Calculated properties

Q: What does HSE06 give for a Si dangling bond (backed by two Si and one O) near the interface of SiO2 on Si(001) under 1.5% biaxial tension (0.8 Å into the Si from interface 2, Fermi level at the VBM of Si, against H2 molecules) (remark: one site in one model; not checked against measurements)?
A: The formation energy from the H-passivated site (charge +1) is 0.65 eV, the formation energy from the H-passivated site (charge 0) is 1.10 eV and the formation energy from the H-passivated site (charge -1) is 2.32 eV.